Simulation summary

At the PBEsol level, the fcc Cu Σ13 (320)[001] symmetric tilt GB with O at the boundary (1.45 solute atoms/nm²) (remark: the same calculation in r2SCAN missed its lab check) shows a segregation energy at the most stable site, relative to the most stable site in bulk Cu (negative = bound) of -1.16 eV.